an O vacancy with added H near the interface of SiO2 on relaxed Si0.25Ge0.75(001), 0.0 Å into the amorphous SiO2 from interface 1 / hybrid DFT (HSE06) (remark: one site in one model; not checked against measurements) / binding energy (positive if bound) relative to interstitial H 8.6 Å into the Si0.25Ge0.75 (Fermi level at the VBM of Si0.25Ge0.75): 0.44 eV / binding energy (positive if bound) relative to interstitial H 8.6 Å into the Si0.25Ge0.75 (Fermi level at mid-gap of Si0.25Ge0.75): 0.50 eV / binding energy (positive if bound) relative to interstitial H 8.6 Å into the Si0.25Ge0.75 (Fermi level at the CBM of Si0.25Ge0.75): 0.50 eV